Crystal	System	Functional	Remark	Result
Si(110) with hydrogen termination	reaction GeCl4(g) + H* → GeCl3* + HCl(g) (exchange with a surface group; the two bonds swap partners) at a surface Si atom, computational cell spanning 1.25 nm^2	transition-state theory on HSE06-D3(BJ)//r2SCAN+rVV10	not checked against measurements	log10(k/s⁻¹) from the adsorbed state at 800 °C 2.4; log10(k/s⁻¹) from the adsorbed state at 1000 °C 4.1
clean Si(001)-2×1, with one Ge atom in the nearest like top site that isn't bonded to the site	reaction SiH3CH3(g) → SiH2CH3* + H* (dissociative adsorption) at the two atoms of one dimer (bare Si and bare Si), 2.36 nm² cell	transition-state theory on rev-vdW-DF2//r2SCAN+rVV10	r2SCAN+rVV10 missed its lab check on barriers	log10(k/s⁻¹) from the adsorbed state at 800 °C 10.5; log10(k/s⁻¹) from the adsorbed state at 1000 °C 10.8
α-cristobalite SiO2(101) with 4.9 single silanols per nm²	etch step (*O)3SiF + HF(g) + H2O(g) → (*O)2SiF2 + *OH + H2O(g) (HF breaking the Si-O back bond, with H2O as the proton's relay), 1.63 nm² cell	transition-state theory on RPBE//r2SCAN+rVV10	r2SCAN+rVV10 missed its lab check on barriers; a lower path may exist; the products lie above the transition state	log10(k/s⁻¹) from the adsorbed state at 25 °C -18.7; log10(k/s⁻¹) from the adsorbed state at 250 °C -5.9; log10(k/s⁻¹) from the adsorbed state at 600 °C 0.9
β-Si3N4(0001) with 6.0 NH2 and 6.0 NH per nm²	reaction N-H* + Si(nPr)(OMe)3 → N-Si(nPr)(OMe)2* + MeOH (first ligand exchange), 1.50 nm² cell	transition-state theory on rev-vdW-DF2//r2SCAN+rVV10	r2SCAN+rVV10 missed its lab check on barriers; a higher saddle may lie on the way	log10(k/s⁻¹) from the adsorbed state at 100 °C -1.9; log10(k/s⁻¹) from the adsorbed state at 200 °C 1.0; log10(k/s⁻¹) from the adsorbed state at 300 °C 2.9; log10(k/s⁻¹) from the adsorbed state at 400 °C 4.2